Calculated properties

Task: estimate the TASK result for Ga_Al near the a-Al$_{2}$O$_{3}$/a-InGaZn$_{4}$O$_{7}$ interface (d = 1.8 Å from interface 2 into a-Al$_{2}$O$_{3}$, local coordination 5 × O) (remark: one site in one model; shallow levels aren't counted).
Answer: lowest-formation-energy charge state across the whole amorphous InGaZn$_{4}$O$_{7}$ band gap 0.00 e